{"compound": "Al adatom on Al/Ni-terminated D513 Ni2Al3(11-20)", "system": "bulk-truncated surface", "method": "DFT (r2SCAN)", "remark": "not checked against measurements; its lowest form is Al on Ni's site plus Ni adatom; this ideal face wouldn't be stable in equilibrium", "Vineyard attempt frequency (along [001]) [THz]": 6.1, "magnitude of the saddle's imaginary frequency (along [001]) [THz]": 3.1}
{"compound": "the Ir adatom on Si-terminated MnP-type IrSi(011)", "system": "ideal cut, lowest-energy termination", "method": "DFT (r2SCAN)", "remark": "not checked against measurements; the perfect crystal would probably distort at 0 K; uses lower magnetic states in which it wasn't relaxed; the crystal distorts easily, so it may depend on the cell", "Vineyard attempt frequency (across [100]) [THz]": 4.6, "magnitude of the saddle's imaginary frequency (across [100]) [THz]": 1.4}